Simulation summary

- β-BaAlF5: r2SCAN meta-GGA electron density-of-states effective mass 0.54 m0, effective density of states in the conduction band at room temperature 1e+19 per cm³, spacing of the two lowest CBs 0.15 eV, mh 6.7 m0, m*_DOS,h 11 m0, effective DOS Nv (T = 300 K) 8.7e+20 per cm³
- triclinic C14H15NO4 (P-1): r²SCAN+rVV10 electron density-of-states effective mass 11 m0, effective density of states in the conduction band at room temperature 9.6e+20 per cm³, spacing of the two lowest CBs 0.00 eV, mh 3.5 m0, m*_DOS,h 3.6 m0, effective DOS Nv (T = 300 K) 1.7e+20 per cm³
- monoclinic RbPuTiBr6 (Cc): r²SCAN+U+rVV10 electron density-of-states effective mass 14 m0, effective density of states in the conduction band at room temperature 1.3e+21 per cm³, energy offset of the next same-spin conduction band 0.00 eV, energy separation to the opposite-spin conduction band minimum 1.72 eV, mh 22 m0, m*_DOS,h 9.2 m0
- Ca5Sn3S11 (P-1): r²SCAN+rVV10 electron density-of-states effective mass 0.75 m0, effective density of states in the conduction band at room temperature 1.6e+19 per cm³, spacing of the two lowest CBs 0.26 eV, mh 1.9 m0, m*_DOS,h 3.1 m0, effective DOS Nv (T = 300 K) 1.4e+20 per cm³